Calculated properties

HSE06 hybrid DFT run on diamond cubic Si, Bi_{Si} center, charge state +1 (remark: from a small supercell, whose images affect the defect strongly) finished: bismuth–silicon distance for the 4 closest silicon neighbors = 2.61 Å, harmonic bismuth–silicon stretch constant for the 4 closest silicon atoms = 7.7 eV/Å²